Calculated properties

[LAK on r2SCAN geometries] amorphous InGaZnO4, Zn atom (bonded to 3 O; to 4 O without the defect; 1.76 Å from the defect) at an O vacancy (charge 0; the missing O was bonded to 1 In and 3 Zn; nearest metals Zn at 1.6 Å, Zn at 1.8 Å, In at 1.9 Å, Zn at 2.5 Å and Ga at 3.3 Å) (remark: such values missed their lab check; a learned potential made the glass): quadrupole coupling C_Q of ⁶⁷Zn = 22.0 MHz
[rev-vdW-DF2//r2SCAN+rVV10] OH-terminated amorphous SiO2 (4.1 OH nm⁻²), reaction [C4H9O3P]H* + Hf(MeCp)2Me(OMe) → [C4H9O3P]Hf(MeCp)2(OMe)* + CH4 (Hf(MeCp)2Me(OMe) = methoxo(methyl)bis(methylcyclopentadienyl)hafnium) at a full inhibitor layer of butylphosphonic acid (bound by BuPO3H2 + OH* → PC4H10O3* + H2O; 3.4 per nm²), 1.45 nm² periodic slab model (remark: not checked against measurements; a spectator ligand has slipped on or left its metal; one patch of a glass that a learned potential made; the slab has a lower form): reaction energy (from the separated reactants to the adsorbed products) = -1.87 eV